compound  case  theory  remark  result
3C-SiC (F-43m) with Mn on 3.12% of the C sites (1.5×10²¹ cm⁻³)  periodic array of neutral dopants, at the undoped r2SCAN lattice, site symmetry m, no spin-orbit coupling  TASK on r²SCAN geometries  not checked against measurements; another form is close in energy, and other methods may prefer it  calculated average energy of the next-to-lowest majority-spin dopant-induced band in the gap, from the valence band edge 1.03 eV; calculated bottom of the second-lowest majority-spin impurity band in the gap above the valence band edge 0.97 eV; calculated upper edge of the second-lowest majority-spin in-gap impurity band relative to the VBM 1.12 eV; fractional occupancy of the second-lowest impurity band in the band gap, majority spin 100 %; Mn character of the second-lowest majority-spin impurity band in the band gap 73 %; percentage of the second-lowest-energy majority-spin dopant-induced gap band residing on atoms next to manganese 4 %
cubic SiC (3C, F-43m) with 6.25% of the carbon atoms replaced by zinc (3.0×10²¹ cm⁻³)  periodic neutral impurities, r2SCAN lattice of the undoped host, spin-orbit coupling neglected  TASK on r²SCAN geometries  not checked against measurements; the valence band edge is ill-defined  calculated average energy of the next-to-lowest majority-spin dopant-induced band in the gap, from the valence band edge 1.35 eV; calculated bottom of the second-lowest majority-spin impurity band in the gap above the valence band edge 0.95 eV; calculated upper edge of the second-lowest majority-spin in-gap impurity band relative to the VBM 1.75 eV; fractional occupancy of the second-lowest impurity band in the band gap, majority spin 100 %; Zn character of the second-lowest majority-spin impurity band in the band gap 29 %; percentage of the second-lowest-energy majority-spin dopant-induced gap band residing on atoms next to zinc 27 %